DFT results

With r2SCAN ΔSCF, we obtain for the metal atom (of those within 4 Å) whose 1s level changes most at interstitial H (charge +1) in melt-quenched amorphous InGaZnO₄ (quench rate 3 K/ps) (remark: not checked against measurements; a learned potential made the glass; without the cell's charged background, about 0.2 eV higher per unit of positive charge; most sites include a lasting rearrangement of the glass) a Zn 2p BE shift vs. the defect-free film's Zn mean (average of 6 Zn sites) of 0.18 eV, a min. ΔBE(Zn 2p) (6 Zn sites, vs. mean Zn BE of the defect-free film) of -0.19 eV and an Eb(Zn 2p, highest of 6 Zn sites) − Eb(Zn 2p, defect-free film mean) of 0.70 eV.